rhombohedral Al1 C1 Ta2 [R3m], neutral hydrogen interstitial, 28-site supercell
functional: DFT-r2SCAN
maximum host-atom displacement: 0.095 angstrom

trigonal C5 Si3 Ta1 Ti1 [P3m1], neutral missing carbon atom (site 1 of 5), supercell size: 40 atoms, reference: pure elements
functional: r2SCAN+SOC
E_f: 1.3 eV